Calculated properties

Ti2SiGe in Amm2
functional: PET-OMAD-S (machine-learned potential)
enthalpy of formation: -0.8 eV/atom